crystal; system; theory; remark; 1σ spread of the O 1s core-level binding-energy shift over 32 sites [eV]
a-InGaZnO (In:Ga:Zn = 3:2:1); "hydroxyl's O at interstitial H (charge -1; with two electrons trapped on metals)"; HSE06 ΔSCF on r2SCAN geometries; "a learned potential made the glass; most sites may ionize in a larger cell; some sites aren't minima in HSE06; some sites include a lasting rearrangement of the glass; most sites are probably less stable than at charge +1"; 0.52